DFT results

We ran HSE06 + Boltzmann transport with a constant relaxation time on ZrCl (R-3m) (r2SCAN structure) (remark: the same calculation in r2SCAN missed its lab check on Hall coefficients for a constant mean free path; without dispersion, so weakly bound layers or chains may lie too far apart; the lattice has imaginary phonons at 295 K in one or more functionals; the mean Hall coefficient's sign depends on the scattering that is assumed; so anisotropic that a polycrystal's value can lie far from the mean; numerically unsure, as it hardly conducts in one direction) and found that its ordinary RH (B ∥ a, B → 0, 295 K) is -105 ×10⁻¹⁰ m³/C, its ordinary part of the weak-field Hall coefficient at 295 K for H//c (RH < 0 if electron-like) is 91.7 ×10⁻¹⁰ m³/C and its direction-averaged ordinary low-field Hall coefficient RH at 295 K (negative for electrons) is -39.3 ×10⁻¹⁰ m³/C.